compound & space group & theory & result \\
\hline
(NH4)2BiTeF3 & P3m1 & HSE06 with spin-orbit coupling & CBM k-linear spin-splitting strength (HSE06+SOC) 0.23 eV Å; overall proportion of CBM spin polarization along one axis from HSE06 50 %; E_g^dir − E_g (HSE06+SOC) 0.00 eV; valley splitting at the valence band maximum (HSE06) 0.000 meV; Rashba contribution to the spin texture at the conduction band edge (HSE06) 100 %; Rashba contribution to the spin texture at the valence band edge (HSE06) 0.00 % \\
CsSnTeF & P4mm & HSE06 with spin-orbit coupling & CBM k-linear spin-splitting strength (HSE06+SOC) 0.88 eV Å; overall proportion of CBM spin polarization along one axis from HSE06 50 %; E_g^dir − E_g (HSE06+SOC) 0.00 eV; HSE06 overall share of valence-band-edge spins along a single axis 50 %; valley splitting at the valence band maximum (HSE06) 0.000 meV; Rashba contribution to the spin texture at the conduction band edge (HSE06) 46 % \\